Pt adatom on free-standing graphene with a hexavacancy (one six-membered ring missing) whose 6 rim atoms are replaced by O, adatom at its binding site | r2SCAN+rVV10 | Bader charge on the Pt atom -0.07 e | Hirshfeld moment on Pt 0.00 Bohr magnetons | total magnetization 0 Bohr magnetons | shortest Pt–C interatomic distance 2.01 Å
ruthenium metal in No. 225, Pt substituting for Ru at an intrinsic stacking fault (ISF) on (111) | r2SCAN (VASP) | net atomic charge of Pt from Bader analysis, site nearest the fault plane -0.5 e | closest platinum–ruthenium contact at the position nearest the plane of the fault 2.663 Å | Pt off-site displacement (site nearest the fault plane) 0.03 Å | Bader charge of Pt far from the fault -0.5 e | smallest platinum–ruthenium separation well away from the fault 2.711 Å | Pt off-site displacement (far from the fault plane) 0.00 Å
an extra Pt atom in amorphous Pd78Cu6Si16, relaxed from the largest voids, mean over sites | r2SCAN (remark: a learned potential made the glass) | q_Bader(Pt) at the energy minimum -0.64 e | volume of the Bader basin of Pt at its resting site 18.2 Å3 | magnetic moment on Pt at its relaxed site 0.0 Bohr magnetons | minimum interatomic distance to Pt at its resting site 2.38 Å
an extra Pt atom in amorphous WN, relaxed from the largest voids, mean over sites | r2SCAN (remark: a learned potential made the glass) | Bader partial charge of platinum at the transition state of the lowest-activation-energy hop -0.32 e | VB(Pt) at the TS of the lowest-Ea hop 19.6 Å3 | on-site magnetic moment of platinum at the saddle point of the lowest-activation-energy hop 0.0 Bohr magnetons | minimum Pt–neighbour separation at the saddle point of the most facile hop 2.18 Å